Simulation summary

We ran vdW-DF3-opt1 on matlockite PbFCl and found that its formation energy per atom is -2.0 eV atom⁻¹. Measurements on it find a formation enthalpy of -534.7 kJ/mol, or -1.847 eV/atom (298 K). When Ni3CuSi2 (P6/mmm, #191) is calculated with PBEsol, the formation energy per atom is -0.3 eV atom⁻¹. We ran PBEsol on MgScPt (Cmcm, #63) and found that its formation energy per atom is -0.9 eV atom⁻¹. We ran LDA on Lu2TaNbSe8 (C2) (remark: doubtful: it includes the strain energy of another functional's geometry) and found that its formation energy per atom is -1.0 eV atom⁻¹. We ran PET-MAD-S 1.6+D3(BJ) (machine-learned potential) on Au2BrI (P-421m) and found that its formation energy per atom is -0.2 eV atom⁻¹. When AlPTeSe3 (P1, #1) is calculated with RPA@r²SCAN, the formation energy per atom is -0.4 eV atom⁻¹. When GaAsSiO (P4/nmm) is calculated with HSE06, the formation energy per atom is -0.4 eV atom⁻¹. We ran HSE06 on Ta5Ru (C2/m) and found that its formation energy per atom is -0.3 eV atom⁻¹. When TiMoGe2 (Imm2) is calculated with HSE06, the formation energy per atom is -0.2 eV atom⁻¹. We ran r²SCAN+rVV10 on CaNi3ZnAl (P2/m, #10) and found that its formation energy per atom is -0.3 eV atom⁻¹. We ran LDA on ordered Rb0.5K1.5TlI3 (C2, #5) and found that its formation energy per atom is -1.5 eV atom⁻¹. We ran r²SCAN+D4 on K2Ba2BiSb (P-4m2, #115) (superlattice with a 1 + 1 repeat) and found that its formation energy per atom is -0.9 eV atom⁻¹. When Li2ZnSnTe4 (I-42m, #121) is calculated with optB88-vdW (remark: doubtful: it includes the strain energy of another functional's geometry), the formation energy per atom is -0.6 eV atom⁻¹. We ran LDA on Ti5Cu (Cmmm) (remark: doubtful: it includes the strain energy of another functional's geometry) and found that its formation energy per atom is 0.1 eV atom⁻¹. When InGa5P5Sb (P3m1, #156) is calculated with r²SCAN+SOC, the formation energy per atom is -0.4 eV atom⁻¹. When In2GaPAs2 (Imm2, #44) is calculated with r2SCAN, the formation energy per atom is -0.4 eV atom⁻¹. When Cu2CdGeTeSSe2 (Cm) is calculated with HSE06, the formation energy per atom is -0.4 eV atom⁻¹. We ran PBEsol on AlGa11 (Cm) and found that its formation energy per atom is 0.1 eV atom⁻¹. We ran SCAN on In3PBi2 (P3m1, #156) (remark: doubtful: it includes the strain energy of another functional's geometry) and found that its formation energy per atom is -0.1 eV atom⁻¹. When YSc2In3Te6 (C2/m, #12) is calculated with PBEsol, the formation energy per atom is -0.9 eV atom⁻¹. We ran MACE-MPA-0 (machine-learned potential) on ordered LiAlSe0.5S1.5 (C2, #5) and found that its formation energy per atom is -1.2 eV atom⁻¹. When Cs2RbInI4 (P2/m, #10) is calculated with PET-OMat-S+D3(BJ) (machine-learned potential), the formation energy per atom is -1.5 eV atom⁻¹. We ran r2SCAN on HfSiC2 (P63mc, #186) and found that its formation energy per atom is -0.2 eV atom⁻¹. We ran LDA on KSnSeS2 (P1, #1) and found that its formation energy per atom is -0.7 eV atom⁻¹.